First-principles data

Formula  System  Method  Remark  Result
Si at the Σ5 (001) twist grain boundary in bcc W  substituting on the most open W site, one solute atom per 1.00 nm²  r²SCAN  this method missed its lab check  segregation energy from a substitutional site in bulk W (negative if bound) -0.50 eV
Re segregated to the coincidence interface between W(001) and TiN(001)  one solute atom per 0.80 nm², with TiN strained -0.2% and -0.2% to fit a 8:9 surface-cell match at 45° rotation  RPBE  not checked against measurements; an idealized interface, with no sites tried inside the TiN  segregation energy from a substitutional site in bulk W (negative if bound) (most stable site) -0.47 eV